Calculated properties

According to LDA, PdNiGe2 in P21/m (at 12 GPa) has an electronic density of states near the Fermi level (within about 0.2 eV) of 0.312 states/eV per atom. According to MACE-MPA-0+D3(BJ) (machine-learned potential), Kr in P6₃/mmc, no. 194 has a K0 of 3 GPa. As measured, Kr (fcc, Fm-3m) has a bulk modulus of 3.5 GPa (low temperature). At the PBEsol+DMFT level, Cu₂Ir₉Fe in P4/mmm, no. 123 shows a largest screened d-shell local moment in the paramagnetic phase of 0.860 Bohr magnetons, a highest instantaneous on-site magnetic moment of the d electrons of 2.025 Bohr magnetons and a quasiparticle mass enhancement factor m*/mb of 1.131. At the AM05 level, GaCoInF₆ in C2, no. 5 shows a net magnetization of 0.33 μB/atom. According to PET-OMat-S (machine-learned potential), In₄B₃N₆P in R3m, no. 160 has a volume per atom of 12.6 Å^3/atom. At the r2SCAN level, CaGaSn in P63/mmc shows a volume per atom of 25.6 Å^3/atom. According to PET-OMAD-S (machine-learned potential), TiZrO₄ in P2₁, no. 4 (+3.38% shear strain between [010] and [001]) has an E(ε) − E(0) of 2.926 meV/atom and a shear stress τ of 2.756 GPa. According to PBEsol+D3(BJ), CdNaF₃ in Pm3̄m, no. 221 has a median optical excitation energy of 10.75 eV, a νH of 0.375, a longitudinal wave speed cL in a polycrystal of 4.830 km/s, a transverse sound velocity vt of the polycrystalline aggregate of 2.163 km/s and a Debye characteristic temperature from elastic data of 287.2 K.